DFT results

Formula  Case  Theory  Remark  Adsorbate-induced VL shift vs. the surface before adsorption [eV]
bare, unpassivated (001) surface of the monoclinic polymorph of HfO2  intact adsorbed HfCp(NMe2)3, coverage = 0.95/nm2  r2SCAN on r2SCAN+rVV10 geometries  the surface is metastable, as it has a lower form; partly dissociated, with a bond stretched by over 18%; a bond of the surface opens  -0.70
α-cristobalite SiO2(101) with 4.9 single silanols per nm²  intact adsorbed Al(iPr)3, coverage 0.61 per nm²  r2SCAN on r2SCAN+rVV10 geometries  -  0.26
hydroxylated monoclinic ZrO2 (-111) facet with 4.5 μ-OH groups per nm²  intact adsorbed benzotriazole, coverage = 0.75/nm2  r2SCAN on r2SCAN+rVV10 geometries  at best metastable, as a reacted form is lower; a bond of the surface opens  -0.49
hydroxylated (1-102)-oriented α-Al2O3 slab with 4.1 singly coordinated and 4.1 bridging OH groups per nm²  reacted AlMe3 (split into C2H6Al (on Al and O) and CH3 (on Al)), coverage = 0.82/nm2  r2SCAN on r2SCAN+rVV10 geometries  other products may be lower  0.06